DFT results

Within r²SCAN, monoclinic Ba2GeSi in P21/m is found to have an optical absorption per unit volume of a small spherical particle in water between 400 and 700 nm of 12 μm²/μm³ and an optical absorption per unit volume of a small spherical particle in water between 700 and 1350 nm of 4.9 μm²/μm³.
Within r²SCAN, tetragonal Sc2WRu5B2 in P4/mbm is found to have an optical absorption per unit volume of a small spherical particle in water between 400 and 700 nm of 7.7 μm²/μm³ and an optical absorption per unit volume of a small spherical particle in water between 700 and 1350 nm of 3.9 μm²/μm³.